Simulation summary

PBEsol on HSE06 geometries predicts that a defect pair of hafnium-site zirconium and interstitial hydrogen (Zr_Hf–H_i) in monoclinic hafnium dioxide (charge 0, spin 1/2, about C1 symmetry, nucleus: Zr with 7 O at 2.14 to 2.25 Å and 1 H at 2.34 Å, part of the defect and with the most spin) (remark: hardly checked against measurements for such a metal; this charge is never the stable one; much of the isotropic part may be the PAW potential's error; the isotropic part is numerically unsure by about 3 MHz; the orbital term is left out, and may be large; the isotropic part lacks core polarization) has an isotropic hyperfine parameter a for zirconium-91 of 51.2 MHz. HSE gives zirconium-site rhodium (Rh_Zr) in baddeleyite (zirconium oxide) (charge +1, spin 1, about C1 symmetry, nucleus: Zr with 7 O at 2.03 to 2.32 Å, 3.45 Å from the atom with the most spin) (remark: hardly checked against measurements for such a metal; the isotropic part is numerically unsure by about 3 MHz; the isotropic part lacks core polarization) an isotropic hyperfine parameter a for zirconium-91 of -3.87 MHz. DD-PBE0 on HSE06 geometries predicts that a defect pair of zirconium-site lanthanum and interstitial hydrogen (La_Zr–H_i) in HZO in Pc (polar orthorhombic phase, Hf and Zr in alternate (001) planes, charge -1, spin 1/2, about C1 symmetry, nucleus: Zr with 7 O at 2.12 to 2.38 Å and 1 H at 2.43 Å, with the most spin) (remark: hardly checked against measurements for such a metal; this charge is never the stable one; much of the isotropic part may be the PAW potential's error; the isotropic part is numerically unsure by about 3 MHz; the orbital term is left out, and may be large; the isotropic part lacks core polarization) has an isotropic hyperfine parameter a for zirconium-91 of 83.0 MHz. r2SCAN on HSE06 geometries predicts that a substitutional zirconium impurity (Zr_C) in diamond (carbon) (charge +1, spin 1/2, about Cs symmetry, nucleus: Zr with 12 C at 1.90 to 2.65 Å, part of the defect, 1.9 Å from the atom with the most spin) (remark: the isotropic part is numerically unsure by about 3 MHz; the isotropic part lacks core polarization; in a test radical the isotropic part was over 25% off the all-electron value) has an isotropic hyperfine parameter a for zirconium-91 of 10.2 MHz. PBEsol on HSE06 geometries gives a defect pair of silicon-site aluminum and oxygen-site nitrogen (Al_Si–N_O) in zircon (ZrSiO4) (charge +3, spin 1/2, about C1 symmetry, nucleus: Zr with 8 O at 2.08 to 2.65 Å, 3.44 Å from the atom with the most spin) (remark: the isotropic part is numerically unsure by about 3 MHz; the isotropic part lacks core polarization) an isotropic hyperfine parameter a for zirconium-91 of -5.46 MHz. DD-PBE0 on HSE06 geometries gives a defect pair of gallium-site zinc and gallium-site zirconium (Zn_Ga–Zr_Ga) in monoclinic gallia (charge +1, spin 1/2, on the Ga site with 4 O at a mean 1.84 Å and the Ga site with 6 O at a mean 2.00 Å, about C1 symmetry, nucleus: Zr with 6 O at 1.97 to 2.21 Å, part of the defect, 4.67 Å from the atom with the most spin) (remark: the isotropic part is numerically unsure by about 3 MHz; the isotropic part lacks core polarization) an isotropic hyperfine parameter a for zirconium-91 of -0.01 MHz. r2SCAN on HSE06 geometries predicts that Zr on La's site next to a vacancy of O in hexagonal La2O3 in P-3m1 (charge 0, spin 1/2, on the O site with 4 La at a mean 2.39 Å, about Cs symmetry, nucleus: Zr with 4 O at 2.06 to 2.24 Å, part of the defect and with the most spin) (remark: hardly checked against measurements for such a metal; this charge is never the stable one; the isotropic part is numerically unsure by about 3 MHz; the isotropic part lacks core polarization; in a test radical the isotropic part was over 25% off the all-electron value) has an isotropic hyperfine parameter a for zirconium-91 of 77.7 MHz. r2SCAN on HSE06 geometries gives a defect pair of aluminum-site gallium and aluminum-site zirconium (Ga_Al–Zr_Al) in α-aluminium oxide (charge 0, spin 1/2, about C1 symmetry, nucleus: Zr with 6 O at 2.00 to 2.19 Å, part of the defect and with the most spin) (remark: hardly checked against measurements for such a metal; this charge is never the stable one; much of the isotropic part may be the PAW potential's error; the isotropic part is numerically unsure by about 3 MHz; the orbital term is left out, and may be large; the isotropic part lacks core polarization; in a test radical the isotropic part was over 25% off the all-electron value) an isotropic hyperfine parameter a for zirconium-91 of 136 MHz.